wurtzite GaN (P6₃mc, hexagonal), substitutional zinc impurity at the gallium site adjacent to a substitutional zinc impurity at the gallium site, charge -1, spin 1/2, about Cs symmetry, nucleus: N with 3 Ga at 1.92 to 1.93 Å and 1 Zn at 2.02 Å, 3.21 Å from the atom with the most spin, mean of 2 alike | DD-PBE0 on HSE06 geometries (remark: the sign means little, as η is near 1) | quadrupolar coupling constant CQ for nitrogen-14 0.48 MHz